Simulation summary

| formula | symmetry | system | method | result |
|---|---|---|---|---|
| Ni9Zn2SbN3 | P4/mmm | - | r2SCAN | volume 10.8 Å³ per atom |
| ThNTe | P4/nmm | (001) face | r2SCAN | surface energy 0.03 J/m² |
| ZnAl2SiN4 | Pmc21 | - | r2SCAN | net moment 0.00 μB per atom |
| K2TiGeO5 | P4/nmm | - | DD-r2SCANH with spin-orbit coupling | calculated band gap 6.67 eV |
| LaSmGaAlO6 | Pc | (010) face | r2SCAN | surface energy 1.45 J/m² |
| NiMn3Mo2N6 | R-3m | - | r2SCAN | energy of formation -0.51 eV per atom |
| Ta3S2 | Aem2 | - | r2SCAN | surface energy of the lowest termination of the easiest face 0.22 J/m²; work function of the lowest termination of the easiest face 4.91 eV |
| LiMnScWO6 | R3 | - | HSE06 | calculated least direct gap 3.49 eV; density 5.79 g/cm³; energy above competing phases 48 meV/atom |